beta-Si<sub>3</sub>N<sub>4</sub> [P6<sub>3</sub>/m, #176], Au interstitial (Au<sub>i</sub>) / r²SCAN / distance between Au and its nearest neighbor N in the +1 charge state: 2.37 Å / distance between Au and its nearest neighbor Si in the -1 charge state: 2.62 Å